1. (001)-oriented monoclinic HfO2 with an aminated surface of 3.8 NH2 bridges and 3.8 OH bridges per nm², tricarbonyl(trimethylenemethane)ruthenium adsorbed, A = 1.06 nm², P = 10 Pa: transition-state theory on HSE06-D3(BJ)//r2SCAN+rVV10 (remark: not checked against measurements; a lower, reacted state exists; the slab has a lower form) log10 of the equilibrium fractional coverage by the intact molecule, ignoring reactions (250 °C) -7.1
2. bare (100) face of TiN, dicarbonyl(cyclopentadienyl)(ethyl)ruthenium adsorbed on a full inhibitor layer of acetic acid (bound by AcOH → C2H3O2* + ½ H2; 5.6 per nm²), A = 1.78 nm², P = 10 Pa: transition-state theory on rev-vdW-DF2//r2SCAN+rVV10 (remark: not checked against measurements; with estimated vibrations) log10 of the equilibrium fractional coverage by the intact molecule, ignoring reactions (250 °C) -11.4
3. native cobalt oxide, modelled as wurtzite CoO(0001) with 5.7 bridging OH/nm², MoCl5 adsorbed on a full inhibitor layer of butylphosphonic acid (bound by BuPO3H2 → PC4H10O3* + H*; 2.8 per nm²), less one molecule per cell,, A = 1.40 nm², P = 10 Pa: transition-state theory on optB88-vdW//r2SCAN+rVV10 (remark: not checked against measurements; its electronic state is in doubt; this method nearly closes the oxide's gap; with estimated vibrations) log10 of the equilibrium fractional coverage by the intact molecule, ignoring reactions (400 °C) 0.0
4. clean (110) facet of W, tetrakis(ethylmethylamido)hafnium adsorbed on a full inhibitor layer of aniline (bound by aniline → C6H6N* + ½ H2; 2.7 per nm²), less one molecule per cell,, A = 1.48 nm², P = 10 Pa: transition-state theory on rev-vdW-DF2//r2SCAN+rVV10 (remark: not checked against measurements; with estimated vibrations) log10 of the equilibrium fractional coverage by the intact molecule, ignoring reactions (250 °C) -7.3
5. clean (10-10) facet of Ru, MoCl5 adsorbed on a full inhibitor layer of (dimethylamino)trimethylsilane (bound by SiMe3(NMe2) → SiC5H14N* + ½ H2; 2.2 per nm²), less one molecule per cell,, A = 0.92 nm², P = 10 Pa: transition-state theory on optB88-vdW//r2SCAN+rVV10 (remark: not checked against measurements; its electronic state is in doubt; r2SCAN+rVV10's magnetism here may be an artefact; the inhibitors move aside, over an unknown barrier; with estimated vibrations) log10 of the equilibrium fractional coverage by the intact molecule, ignoring reactions (400 °C) 0.0
6. β-Si3N4(0001) with 6.0 OH and 6.0 NH per nm², carrying the product of O-H* + Ru(cymene)(chd) → O-Ru(cymene)(chd·H)*, H2 adsorbed, A = 1.50 nm², P = 10 Pa: transition-state theory on rev-vdW-DF2//r2SCAN+rVV10 (remark: not checked against measurements; the slab has a lower form) log10 of the equilibrium fractional coverage by the intact molecule, ignoring reactions (250 °C) -8.0
7. methylated amorphous SiO2 with 2.8 Si-CH3/nm² and 1.4 OH/nm² (model of SiOCH), H2 adsorbed on a full inhibitor layer of butanoic acid (bound by nPrCOOH + OH* → C4H7O2* + H2O; 0.7 per nm²), A = 1.45 nm², P = 10 Pa: transition-state theory on optB88-vdW//r2SCAN+rVV10 (remark: r2SCAN+rVV10 missed its lab check on layers' densities and losses; one patch of a glass that a learned potential made; the slab may have a lower form) log10 of the equilibrium fractional coverage by the intact molecule, ignoring reactions (250 °C) -6.3
8. Ge(100)-(2×1), with one H on each dimer atom, MoF6 adsorbed, 1.28 nm² cell, gas at 10 Pa: transition-state theory on HSE06-D3(BJ)//r2SCAN+rVV10 (remark: not checked against measurements; an electron probably moves on adsorption; its electronic state is in doubt) log10 of the equilibrium fractional coverage by the intact molecule, ignoring reactions (250 °C) -4.8